First-principles data

Calculations on Be_Ga–Sn_Ga in beta-gallium(III) oxide (C2/m, monoclinic) (ground-state structure at each charge state q) with HSE06 (remark: the supercell may bias an open shell's anisotropy; not checked against measurements) yield a formation energy change ΔE_form at the VBM for defect charge +1 and a -1.5% hydrostatic change in cell volume of -7 meV, a formation energy change ΔE_form at the VBM for defect charge +1 and a +1.5% hydrostatic change in cell volume of 2 meV, an E_form(ε_biax = -2%) − E_form(ε_biax = 0), (001) plane, q = +1, E_F = E_V of -89 meV, an E_form(ε_biax = +2%) − E_form(ε_biax = 0), (001) plane, q = +1, E_F = E_V of 164 meV, a change in defect formation energy at -1% strain under uniaxial stress along [100], charge state +1, Fermi level at the VBM of -17 meV and a change in defect formation energy at +1% strain under uniaxial stress along [100], charge state +1, Fermi level at the VBM of 18 meV.

With HSE06, we obtain for F_O–Sc_Hf in ordered Hf₀.₅Zr₀.₅O₂ (Pc, monoclinic) (ordered phase of the alloy, minimum-energy defect configuration at each q) (remark: not checked against measurements) a formation energy change ΔE_form at the VBM for defect charge -2 and a -1.5% hydrostatic change in cell volume of 92 meV, a formation energy change ΔE_form at the VBM for defect charge -2 and a +1.5% hydrostatic change in cell volume of -114 meV, an E_form(ε_biax = +2%) − E_form(ε_biax = 0), (001) plane, q = -2, E_F = E_V of -83 meV, a change in defect formation energy at -1% strain under uniaxial stress along [100], charge state -2, Fermi level at the VBM of -50 meV and a change in defect formation energy at +1% strain under uniaxial stress along [100], charge state -2, Fermi level at the VBM of 42 meV.

Calculations on the point defect Tc_Ge in diamond-cubic germanium (Fd3̄m, cubic) (ground-state structure at each charge state q) with HSE06 yield a hydrostatic strain-induced shift in formation energy for charge state q = 0 at ΔV/V = -1.5% of -3 meV, a hydrostatic strain-induced shift in formation energy for charge state q = 0 at ΔV/V = +1.5% of 4 meV, a change in defect formation energy at -2% biaxial strain in the (001) plane, most favorable orientation, charge state 0 of -47 meV, an E_form(ε = -1%) − E_form(ε = 0), uniaxial σ ∥ [110], q = 0, lowest-energy orientation of -9 meV and an E_form(ε = +1%) − E_form(ε = 0), uniaxial σ ∥ [110], q = 0, lowest-energy orientation of -3 meV.

With HSE06, we obtain for Si_N–Ti_Si in beta-silicon nitride (P6₃/m, hexagonal) (ground-state structure at each charge state q) (remark: the spin is unsure; the supercell may bias an open shell's anisotropy; not checked against measurements) a formation energy change ΔE_form at the VBM for defect charge +2 and a -1.5% hydrostatic change in cell volume of 65 meV, a formation energy change ΔE_form at the VBM for defect charge +2 and a +1.5% hydrostatic change in cell volume of -77 meV, an E_form(ε_biax = -2%) − E_form(ε_biax = 0), (001) plane, q = +2, E_F = E_V of 280 meV, an E_form(ε_biax = +2%) − E_form(ε_biax = 0), (001) plane, q = +2, E_F = E_V of -363 meV, a change in defect formation energy at -1% strain under uniaxial stress along [100] for charge state +2, most favorable orientation, Fermi level at the VBM of -63 meV and a change in defect formation energy at +1% strain under uniaxial stress along [100] for charge state +2, most favorable orientation, Fermi level at the VBM of -109 meV.

Calculations on Si_Al–Te_As in zinc blende aluminum arsenide (F4̄3m, cubic) (ground-state structure at each charge state q) with HSE06 (remark: the pair may not be bound; not checked against measurements) yield a formation energy change ΔE_form at the VBM for defect charge +2 and a -1.5% hydrostatic change in cell volume of 62 meV, a formation energy change ΔE_form at the VBM for defect charge +2 and a +1.5% hydrostatic change in cell volume of -58 meV, a ΔE_f at -2% biaxial strain in the (001) plane, lowest-energy defect orientation, q = +2, E_F = E_VBM of 232 meV, a ΔE_f at +2% biaxial strain in the (001) plane, lowest-energy defect orientation, q = +2, E_F = E_VBM of 169 meV, a change in defect formation energy at -1% strain under uniaxial stress along [110] for charge state +2, most favorable orientation, Fermi level at the VBM of 140 meV and a change in defect formation energy at +1% strain under uniaxial stress along [110] for charge state +2, most favorable orientation, Fermi level at the VBM of 38 meV.

With HSE06, we obtain for Au_Si–B_Si in diamond cubic silicon (ground-state structure at each charge state q) (remark: the spin is unsure) a hydrostatic strain-induced shift in formation energy for charge state q = 0 at ΔV/V = -1.5% of -149 meV, a hydrostatic strain-induced shift in formation energy for charge state q = 0 at ΔV/V = +1.5% of 140 meV, a change in defect formation energy at -2% biaxial strain in the (001) plane, most favorable orientation, charge state 0 of -625 meV, a change in defect formation energy at +2% biaxial strain in the (001) plane, most favorable orientation, charge state 0 of 55 meV, an E_form(ε = -1%) − E_form(ε = 0), uniaxial σ ∥ [110], q = 0, lowest-energy orientation of -146 meV and an E_form(ε = +1%) − E_form(ε = 0), uniaxial σ ∥ [110], q = 0, lowest-energy orientation of -18 meV.

Calculations on Si_B–Hᵢ in zinc blende boron arsenide (ground-state structure at each charge state q) with HSE06 (remark: not checked against measurements) yield a hydrostatic strain-induced shift in formation energy for charge state q = 0 at ΔV/V = -1.5% of 219 meV, a hydrostatic strain-induced shift in formation energy for charge state q = 0 at ΔV/V = +1.5% of -212 meV, a change in defect formation energy at -2% biaxial strain in the (001) plane, most favorable orientation, charge state 0 of 440 meV, a change in defect formation energy at +2% biaxial strain in the (001) plane, most favorable orientation, charge state 0 of -434 meV, an E_form(ε = -1%) − E_form(ε = 0), uniaxial σ ∥ [110], q = 0, lowest-energy orientation of 77 meV and an E_form(ε = +1%) − E_form(ε = 0), uniaxial σ ∥ [110], q = 0, lowest-energy orientation of -139 meV.

With HSE06, we obtain for N on O's site next to N on O's site in HfO2 (Pca21) (in its lowest form at each charge) (remark: the supercell may bias an open shell's anisotropy; not checked against measurements) a formation energy change ΔE_form at the VBM for defect charge +1 and a -1.5% hydrostatic change in cell volume of 113 meV, a formation energy change ΔE_form at the VBM for defect charge +1 and a +1.5% hydrostatic change in cell volume of -117 meV, an E_form(ε_biax = -2%) − E_form(ε_biax = 0), (001) plane, q = +1, E_F = E_V of 134 meV, an E_form(ε_biax = +2%) − E_form(ε_biax = 0), (001) plane, q = +1, E_F = E_V of -136 meV, a change in defect formation energy at -1% strain under uniaxial stress along [100], charge state +1, Fermi level at the VBM of -21 meV and a change in defect formation energy at +1% strain under uniaxial stress along [100], charge state +1, Fermi level at the VBM of 17 meV.

Calculations on Cd on In's site next to P on In's site in zinc-blende InP (F-43m) (in its lowest form at each charge) with HSE06 yield a formation energy change ΔE_form at the VBM for defect charge -1 and a -1.5% hydrostatic change in cell volume of -86 meV, a ΔE_f at -2% biaxial strain in the (001) plane, lowest-energy defect orientation, q = -1, E_F = E_VBM of -201 meV, a change in defect formation energy at -1% strain under uniaxial stress along [110] for charge state -1, most favorable orientation, Fermi level at the VBM of -113 meV and a change in defect formation energy at +1% strain under uniaxial stress along [110] for charge state -1, most favorable orientation, Fermi level at the VBM of -45 meV.

Calculations on O_P–Zn_Ga in zinc blende gallium phosphide (ground-state structure at each charge state q) with HSE06 (remark: not checked against measurements) yield a hydrostatic strain-induced shift in formation energy for charge state q = 0 at ΔV/V = -1.5% of -104 meV, a hydrostatic strain-induced shift in formation energy for charge state q = 0 at ΔV/V = +1.5% of 94 meV, a change in defect formation energy at -2% biaxial strain in the (001) plane, most favorable orientation, charge state 0 of -180 meV, a change in defect formation energy at +2% biaxial strain in the (001) plane, most favorable orientation, charge state 0 of 125 meV, an E_form(ε = -1%) − E_form(ε = 0), uniaxial σ ∥ [110], q = 0, lowest-energy orientation of -66 meV and an E_form(ε = +1%) − E_form(ε = 0), uniaxial σ ∥ [110], q = 0, lowest-energy orientation of 5 meV.

Calculations on Cl on C's site next to interstitial N in 4H-SiC (P63mc) (in its lowest form at each charge) with HSE06 (remark: a charge isn't stable at this strain; not checked against measurements) yield a formation energy change ΔE_form at the VBM for defect charge -1 and a -1.5% hydrostatic change in cell volume of 376 meV, a formation energy change ΔE_form at the VBM for defect charge -1 and a +1.5% hydrostatic change in cell volume of -370 meV, an E_form(ε_biax = -2%) − E_form(ε_biax = 0), (001) plane, q = -1, E_F = E_V of 1053 meV, a change in defect formation energy at -1% strain under uniaxial stress along [100] for charge state -1, most favorable orientation, Fermi level at the VBM of -59 meV and a change in defect formation energy at +1% strain under uniaxial stress along [100] for charge state -1, most favorable orientation, Fermi level at the VBM of -372 meV.

Calculations on Si on Ga's site next to interstitial H in zinc-blende GaAs (F-43m) (in its lowest form at each charge) with HSE06 yield a hydrostatic strain-induced shift in formation energy for charge state q = 0 at ΔV/V = -1.5% of -11 meV, a hydrostatic strain-induced shift in formation energy for charge state q = 0 at ΔV/V = +1.5% of 9 meV, a change in defect formation energy at -2% biaxial strain in the (001) plane, most favorable orientation, charge state 0 of -18 meV, a change in defect formation energy at +2% biaxial strain in the (001) plane, most favorable orientation, charge state 0 of 13 meV, an E_form(ε = -1%) − E_form(ε = 0), uniaxial σ ∥ [110], q = 0, lowest-energy orientation of -8 meV and an E_form(ε = +1%) − E_form(ε = 0), uniaxial σ ∥ [110], q = 0, lowest-energy orientation of 0 meV.

With HSE06, we obtain for Ca_Al–La_Al in alpha-aluminum oxide (R3̄c, rhombohedral) (ground-state structure at each charge state q) (remark: not checked against measurements) a formation energy change ΔE_form at the VBM for defect charge -1 and a -1.5% hydrostatic change in cell volume of 717 meV, a formation energy change ΔE_form at the VBM for defect charge -1 and a +1.5% hydrostatic change in cell volume of -702 meV, an E_form(ε_biax = -2%) − E_form(ε_biax = 0), (001) plane, q = -1, E_F = E_V of 1974 meV, an E_form(ε_biax = +2%) − E_form(ε_biax = 0), (001) plane, q = -1, E_F = E_V of -2079 meV, a change in defect formation energy at -1% strain under uniaxial stress along [100] for charge state -1, most favorable orientation, Fermi level at the VBM of 322 meV and a change in defect formation energy at +1% strain under uniaxial stress along [100] for charge state -1, most favorable orientation, Fermi level at the VBM of -398 meV.

With HSE06, we obtain for F_O–Hf_Y in C-type yttria (ground-state structure at each charge state q) (remark: the pair may not be bound; not checked against measurements) a formation energy change ΔE_form at the VBM for defect charge +2 and a -1.5% hydrostatic change in cell volume of -67 meV, a formation energy change ΔE_form at the VBM for defect charge +2 and a +1.5% hydrostatic change in cell volume of 62 meV, a ΔE_f at -2% biaxial strain in the (001) plane, lowest-energy defect orientation, q = +2, E_F = E_VBM of -55 meV, a ΔE_f at +2% biaxial strain in the (001) plane, lowest-energy defect orientation, q = +2, E_F = E_VBM of 168 meV, a change in defect formation energy at -1% strain under uniaxial stress along [110] for charge state +2, most favorable orientation, Fermi level at the VBM of -12 meV and a change in defect formation energy at +1% strain under uniaxial stress along [110] for charge state +2, most favorable orientation, Fermi level at the VBM of 21 meV.

Calculations on C_O–Ca_Zr in monoclinic zirconium dioxide (ground-state structure at each charge state q) with HSE06 (remark: not checked against measurements) yield a formation energy change ΔE_form at the VBM for defect charge +4 and a -1.5% hydrostatic change in cell volume of 298 meV, a formation energy change ΔE_form at the VBM for defect charge +4 and a +1.5% hydrostatic change in cell volume of -359 meV, an E_form(ε_biax = -2%) − E_form(ε_biax = 0), (001) plane, q = +4, E_F = E_V of 108 meV, an E_form(ε_biax = +2%) − E_form(ε_biax = 0), (001) plane, q = +4, E_F = E_V of -502 meV, a change in defect formation energy at -1% strain under uniaxial stress along [100], charge state +4, Fermi level at the VBM of 71 meV and a change in defect formation energy at +1% strain under uniaxial stress along [100], charge state +4, Fermi level at the VBM of -92 meV.